Computed values

According to PET-MAD-S 1.6 (machine-learned potential), MoPt4 (space group I4/mmm) has a V/N of 15.3 A^3/atom.